First-principles data

Formula  Symmetry  System  Method  Remark  Result
Janus 2H MoSSe monolayer (no substrate) with substitutional Ti_Mo  -  -  r2SCAN+rVV10  -  most stable charge state for EF at midgap -1 e
YAl3N4  Cm, #8  Ru_i, chemically ordered alloy, elemental reservoirs (Δμi = 0 for all species)  r2SCAN with HSE06 band edges  a lower state may be missing; the guest may have taken a host atom's site; not checked against measurements  stable charge state q at midgap EF 1 e
Zr substituting for Pt in free-standing monolayer 1T-PtSe2  -  -  dielectric-dependent range-separated hybrid r2SCAN  a charge is only barely stable  most stable charge state for EF at midgap 0.00 e; highest accessible stable charge state q 1 e; stable charge state, min. -1 e
silicon substituting for germanium in a free-standing black-phosphorus-like puckered GeS monolayer  -  -  HSE06  -  most stable charge state for EF at midgap 0.00 e; highest accessible stable charge state q 1 e; stable charge state, min. 0.00 e
paired Nb_W and P_Se substitutionals at adjacent sites in free-standing monolayer 2H-WSe2  -  -  dielectric-dependent range-separated hybrid r2SCAN  -  most stable charge state for EF at midgap -1 e; highest accessible stable charge state q 0.00 e; stable charge state, min. -2 e
indium adatom on a single layer of GaSe in vacuum, with no substrate  -  -  rev-vdW-DF2  -  most stable charge state for EF at midgap 1 e
Al on Sn's site in free-standing monolayer SnSe (puckered)  -  -  HSE06  a further charge may be stable  most stable charge state for EF at midgap 1 e; highest accessible stable charge state q 1 e; stable charge state, min. -1 e